Simulation summary

## amorphous InGaZnO₄ (a-InGaZnO₄), Zn atom (bonded to 4 O; 2.83 Å from the defect) at interstitial H (charge -1; as a hydroxyl; nearest metals Ga at 2.5 Å, In at 2.6 Å, Zn at 2.8 Å, Zn at 2.9 Å and In at 3.1 Å)
LAK on r2SCAN geometries results
remark: such values missed their lab check; a learned potential made the glass; it may ionize in a larger cell; metals trap two of the electrons, and in HSE06 such forms are almost never as stable as charge +1
quadrupole coupling C_Q of ⁶⁷Zn: 19.0 MHz

## a free-standing (-111) film of 5 cation layers cut from monoclinic (P21/c) ZrO2, with 1 × (O added as a peroxide) on each face per 44 Å² cell
r2SCAN+rVV10 results
remark: not checked against measurements
change from the bulk in the spacing between cation layers 1 and 2 (counted from the surface, mean of both faces): 0.9 %
change from the bulk in the spacing between cation layers 2 and 3 (counted from the surface, mean of both faces): 0.2 %

## clean ruthenium (0001) versus OH-terminated amorphous SiO₂ (4.1 OH/nm²), initial uptake of tricarbonyl(trimethylenemethane)ruthenium after the inhibitor acetylacetone (enol) (100 Pa; a full layer wherever it stays), precursor partial pressure 10 Pa
transition-state theory on optB88-vdW//r2SCAN+rVV10 (no better than guessing on published processes) results
remark: r2SCAN+rVV10 missed its lab check on sticking probabilities; first steps on ideal surfaces, not a film's selectivity; one patch of a glass that a learned potential made; the limits are for a further step that takes 1 s or no time; the reference surface relaxed to a lower form; the slab has a lower form; this approach missed its lab check on selectivity; uptake on Ru(0001) is rough
lower limit of log10 of the uptake rate on Ru(0001) over that on SiO2 (250 °C): -3.7
lower limit of log10 of the uptake rate on Ru(0001) over that on SiO2 (350 °C): -3.0
upper limit of log10 of the uptake rate on Ru(0001) over that on SiO2 (250 °C): -1.5
upper limit of log10 of the uptake rate on Ru(0001) over that on SiO2 (350 °C): 0.9

## an N dangling bond (backed by three Ga) near the interface of SiO2 on GaN(1-100), 0.7 Å into the GaN from interface 2, total charge 0, reaction: N• + H2 → N-H + H
r2SCAN+rVV10 results
remark: one path at one site in one model; not checked against measurements
energy of the initial state relative to the neutral dangling bond alone and H2 in the gas: -0.13 eV
energy of the transition state relative to the neutral dangling bond alone and H2 in the gas: 0.05 eV
energy of the final state relative to the neutral dangling bond alone and H2 in the gas: -0.48 eV
reaction energy from separated reactants to separated products: -0.31 eV

## wurtzite GaN with Ca on 8.33% of the cation sites and Ti on 8.33% of the cation sites, stress-free, one quasi-random Ga40Ca4Ti4N48 cell, lowest unconstrained path found for polarization reversal in 48 formula units
r2SCAN+rVV10 results
volume per cation site (at the transition state): 24.13 Å³
c/a ratio (at the transition state): 1.620
calculated band gap (at the transition state): 2.04 eV

## gaseous TiCl(NH2)2, name: diamidochlorotitanium
ωB97M-V//ωB97X-D3(BJ) results
remark: not checked against measurements
vertical ionization energy: 7.58 eV
adiabatic ionization energy: 7.37 eV
vertical electron affinity: 0.12 eV

## free pair of neutral helium and rhenium atoms, lowest electronic state found, head-on collision, vs. center-of-mass energy
scalar-relativistic ωB97M-V results
remark: not checked against measurements; lacks spin-orbit coupling, which matters here
distance of closest approach (at 1 eV): 1.982 Å
distance of closest approach (at 3 eV): 1.542 Å
distance of closest approach (at 10 eV): 1.165 Å
distance of closest approach (at 30 eV): 0.917 Å
distance of closest approach (at 100 eV): 0.667 Å

## β-Si₃N₄(0001) with 6.0 × 10^14 cm⁻² NH₂ and 6.0 × 10^14 cm⁻² NH, etch step (*N)2(*NH)SiF + FNO(g) → (*N)2SiF2 + *NH(NO) (FNO breaking the Si-N back bond (to *NH)), 1.50 nm² surface cell
rev-vdW-DF2//r2SCAN+rVV10 results
remark: not checked against measurements
adsorption energy before reaction (negative if bound): -0.29 eV
reaction energy (from the separated reactants to the product): 0.89 eV

## reaction Ir(EtCp)(chd)* → Ir(chd)* + (EtCp)* on Ir(211), chd: 1,3-cyclohexadiene
harmonic transition-state theory on r2SCAN+rVV10//rev-vdW-DF2 results
remark: the same calculation in rev-vdW-DF2 missed its lab check on barriers
log10 of the forward rate constant in s⁻¹ (200 °C): 11.9
log10 of the forward rate constant in s⁻¹ (300 °C): 12.1
log10 of the forward rate constant in s⁻¹ (400 °C): 12.3
log10 of the backward rate constant in s⁻¹ (300 °C, per site at unit coverages): -0.8
log10 of the reaction probability per collision from the gas (300 °C): 0.0

## bare m-HfO₂(001) in a rearranged geometry after 1:2 exchange of oxygen for chlorine at 0.9 O sites/nm², 1.05 nm² surface cell
r2SCAN+rVV10 results
mean Bader charge (added Cl bonded to 2 Hf): -0.72 e
mean Cl-Hf bond length (added Cl bonded to 2 Hf): 2.627 Å

## monoclinic HfO2(001) between TaN(001) electrodes, Ta atom (bonded to 4 N at 2.12 to 2.25 Å and 1 O at 2.28 Å; in the electrode's outer plane) in a stack
LAK ΔSCF on r2SCAN geometries results
remark: atoms' shifts narrowly missed their lab check; one small model of the interface; the stack has a lower, rebuilt form
difference of the Ta 4f binding energy from that of gaseous TaF5 (the solid's counted from the Fermi level, and the gas's from the vacuum level): -12.05 eV
core-level Ta 4f binding-energy shift (relative to the mean line inside the electrode): -0.18 eV

## amorphous In₂O₃ (a-In₂O₃), In atom (neighbours O at 2.11, 2.13, 2.13, 2.20 and 2.27 Å; nearest metal In at 3.19 Å; 2.39 Å from the defect) at an O vacancy (charge +2; the missing O was bonded to 4 In; nearest metals In at 2.2 Å, In at 2.4 Å, In at 2.4 Å, In at 2.7 Å and In at 4.0 Å)
LAK ΔSCF on r2SCAN geometries results
remark: not checked against measurements; a learned potential made the glass; without the cell's charged background, about 0.2 eV higher per unit of positive charge
core-level In 3d binding-energy shift (relative to its element's mean in the defect-free film): 0.23 eV

## non-crystalline In–Ga–Zn oxide with [In]:[Ga]:[Zn] = 2:1:1, Zn atom (bonded to 4 O; 3.73 Å from the defect) at interstitial H (charge +1; as a hydroxyl; nearest metals In at 2.6 Å, In at 2.8 Å, Ga at 2.8 Å, In at 2.9 Å and Ga at 3.1 Å)
LAK on r2SCAN geometries results
remark: such values missed their lab check; a learned potential made the glass
quadrupole coupling C_Q of ⁶⁷Zn: -14.0 MHz

## t-Hf₀.₅Zr₀.₅O₂ (001) slab in vacuum (P42/nmc, 6 cation layers), Miller indices referred to a 3.6 × 3.6 × 5.2 Å cell, alternating Hf and Zr planes, 2 O each replaced by 2 F per surface per 26 Å² cell
LDA on r2SCAN+rVV10 geometries results
remark: not checked against measurements; the film left that phase as it relaxed, and what it became depends on the search
excess energy per surface area (mean of both faces, relative to the crystal and free HF and H2O at 0 K): -1.426 J/m²
energy relative to the bulk monoclinic (P21/c) phase and free HF and H2O at 0 K: -295.6 meV per cation
energy change from the bare film (per O replaced by 2 F, taking up HF and giving off H2O, negative if favorable): -2.503 eV
magnitude of the difference between its faces' vacuum levels: 0.01 eV

## a single Ru adatom on Ru(0001) with Pb in a quarter of its top layer
r2SCAN+rVV10 results
remark: not checked against measurements; the adatom is metastable, as it's lower once it enters or rearranges the surface; the program warned about an electronic state; the slab's magnetism may be an artefact; the added element's arrangement is assumed
hopping diffusion barrier in the easiest direction: 0.978 eV
barrier for exchange with a surface atom: 1.253 eV

## Ce-doped tetragonal ZrO₂ (P42/nmc) with 25% of the cation sites substituted, relaxed lattice parameters and positions (zero stress), one Zr₂₄Ce₈O₆₄ SQS, no configurational averaging
DFT (LDA) results
shortest edge of the pseudocubic cell: 5.117 Å
middle edge of the pseudocubic cell: 5.121 Å
longest edge of the pseudocubic cell: 5.168 Å

## Mo(110) with adsorbed MoN(CO)₂
r2SCAN+rVV10//rev-vdW-DF2 results
remark: the same calculation in rev-vdW-DF2 missed its lab check
formation energy (against Mo(s), CH4(g), H2O(g), NH3(g) and H2(g)): 1.16 eV

## cyclo-CCCH₂CH₂CHCHCHCH₂/IrAl(110) (Al/Ir termination)
rev-vdW-DF2 results
shortest bond from adsorbate C to surface Ir: 2.11 Å
shortest bond from adsorbate C to surface Al: 2.14 Å
longest C-C bond length within the adsorbate: 1.55 Å

## Sc₃Ni₂Si₃ [Cmcm], r2SCAN-relaxed structure, a < b < c
r2SCAN + Boltzmann transport with a constant mean free path results
remark: this method missed its lab check
apparent carrier density from the size of the mean Hall coefficient at 295 K: 1.83 ×10²² cm⁻³
Hall mobility at 295 K per nm of mean free path: 1.23 cm²/(V s)

## free pair of neutral krypton and thallium atoms, lowest-energy spin-unrestricted solution found
scalar-relativistic r2SCAN results
expectation value of S² (0.8 Å apart): 0.77
expectation value of S² (0.9 Å apart): 0.76
expectation value of S² (1 Å apart): 0.76
expectation value of S² (1.1 Å apart): 0.76
expectation value of S² (1.2 Å apart): 0.76
expectation value of S² (1.3 Å apart): 0.76

## α-cristobalite SiO2(101) with 2.4 OSiMe3 and 2.4 OH per nm², surface O atom (bonded to Si, and to Hf of the adsorbate; 3.3 Å below the adsorbate-free surface's top heavy atom) beside the adsorbed product of the step O-H* + HfCl4 → O-HfCl3* + HCl, coverage 0.61 per nm²
HSE06 ΔSCF on r2SCAN+rVV10 geometries results
remark: its lab check passed, but had no case like this; one of several forms of this termination; the product may have lower forms
core-level O 1s binding energy (from the vacuum level of the adsorbate-free surface, calibrated to one measured line): 536.81 eV
core-level O 1s binding-energy shift (relative to the substrate's own line): -0.42 eV

## the gas-phase reaction Mo(CO)6 → Mo(CO)5 + CO
a collision-limit estimate on PBE0-D3(BJ) with Lindemann falloff results
remark: not checked against measurements
log10 of an upper bound on the rate constant in s⁻¹ (300 °C, in 100 Pa of N2): 3.2

## ligand exchange reaction [MoF₂(H₂O)₄]⁺ + F⁻ → [MoF₃(H₂O)₃] + H₂O in water
ωB97M-V/C-PCM//B3LYP-D4 with no outer waters results
remark: the same calculation in ωB97M-V/SMD missed its lab check
log10 of the binding constant at 25 °C: 17.9

## monoclinic As2Se3 [P21/c], interstitial B, with the pure elements as reservoirs
rev-vdW-DF2 with HSE06 band edges results
remark: a lower state may be missing; not checked against measurements
formation energy with Fermi level in mid gap: 1.15 eV
most stable charge with Fermi level in mid gap: 1 e